{"compound": "amorphous Si3N4 with 4.3 NH2 and 4.3 NH per 100 Å² of surface", "system": "bis(2,4-dimethylpentadienyl)ruthenium adsorbed on a full inhibitor layer of acetic acid (bound by AcOH + NH2* → C2H3O2* + NH3; 4.3 per nm²), surface cell area 1.16 nm²", "method": "optB88-vdW//r2SCAN+rVV10", "remark": "not checked against measurements; one patch of a glass that a learned potential made; the slab has a lower form", "molecular adsorption energy (negative if bound) [eV]": -1.03}
{"compound": "clean Ru(0001) surface", "system": "ethanethiol adsorbed, surface cell area 1.01 nm²", "method": "r2SCAN+rVV10", "molecular adsorption energy (negative if bound) [eV]": -1.94}
{"compound": "amorphous SiO2 with 4.1 OH per 100 Å² of surface", "system": "MoCl5 adsorbed on a full inhibitor layer of (tert-butyl)(dimethylamino)dimethylsilane (bound by SiMe2(tBu)(NMe2) + H* → SiC6H15* + C2H7N; 2.1 per nm²), surface cell area 1.45 nm²", "method": "optB88-vdW//r2SCAN+rVV10", "remark": "not checked against measurements; one patch of a glass that a learned potential made; the slab has a lower form", "molecular adsorption energy (negative if bound) [eV]": -0.95}
{"compound": "amorphous HfO2 with 6.7 OH per 100 Å² of surface", "system": "(cyclopentadienyl)tris(dimethylamido)hafnium adsorbed on a full inhibitor layer of butylamine (bound by BuNH2 + OH* → C4H10N* + H2O; 4.2 per nm²), less one molecule per cell,, surface cell area 1.19 nm²", "method": "r2SCAN+rVV10", "remark": "not checked against measurements; one patch of a glass that a learned potential made", "molecular adsorption energy (negative if bound) [eV]": -0.81}
{"compound": "clean TiN(100)", "system": "RuO4 adsorbed on a full inhibitor layer of butylamine (bound by BuNH2 → C4H10N* + ½ H2; 5.6 per nm²), surface cell area 1.78 nm²", "method": "r2SCAN+rVV10", "remark": "not checked against measurements", "molecular adsorption energy (negative if bound) [eV]": -2.78}
{"compound": "amorphous Al2O3 with 7.2 OH per 100 Å² of surface", "system": "tetrakis(dimethylamido)hafnium adsorbed on a full inhibitor layer of ethanol (bound by EtOH + OH* → C2H5O* + H2O; 5.4 per nm²), less one molecule per cell,, surface cell area 1.11 nm²", "method": "optB88-vdW//r2SCAN+rVV10", "remark": "not checked against measurements; one patch of a glass that a learned potential made; the slab has a lower form", "molecular adsorption energy (negative if bound) [eV]": -1.19}
{"compound": "clean W(110) surface", "system": "tetrakis(dimethylamido)hafnium adsorbed on a full inhibitor layer of thiophene (bound by thiophene → C4H4S*; 2.7 per nm²), less one molecule per cell,, surface cell area 1.48 nm²", "method": "optB88-vdW//r2SCAN+rVV10", "remark": "not checked against measurements", "molecular adsorption energy (negative if bound) [eV]": -1.17}
{"compound": "amorphous MoO3 with 4.1 OH/nm² (model of the native oxide on Mo)", "system": "bis(acetylacetonato)dicarbonylruthenium adsorbed, surface cell area 1.46 nm²", "method": "r2SCAN+rVV10", "remark": "not checked against measurements; one patch of a glass that a learned potential made", "molecular adsorption energy (negative if bound) [eV]": -1.25}
{"compound": "clean Cu(111) surface", "system": "tetrakis(dimethylamido)hafnium adsorbed on a full inhibitor layer of diethyl sulfide (bound by Et2S → C4H9S* + ½ H2; 2.7 per nm²), surface cell area 1.48 nm²", "method": "rev-vdW-DF2//r2SCAN+rVV10", "remark": "not checked against measurements", "molecular adsorption energy (negative if bound) [eV]": -0.64}